Computed values

DFT (PBEsol) gives randomly placed Si vacancies in VSi$_2$ (P6$_2$22) (3.2 per 100 lattice sites, or 5% of the Si sites, begun with parallel moments) a smallest nearest-neighbour separation between vanadium atoms of 2.97 Å, a minimum V–Si nearest-neighbor distance of 2.42 Å and a smallest nearest-neighbour separation between silicon atoms of 2.39 Å.